Computed values

cubic GeHfO₃ [Pm3̄m], under 3 GPa pressure
functional: BLYP
effective mass of electrons: 0.29 m0

monoclinic Mg₂CaS₃ [C2/c]
functional: PBEsol
remark: doubtful
effective mass of electrons: 0.44 m0